DFT results

DFT-LDA predicts that ScInN2 (P3m1) has a theoretical band gap Eg of 0.90 eV.
r²SCAN gives tetragonal S4 Si1 Sn1 (I-4, #82) a theoretical band gap Eg of 2.64 eV.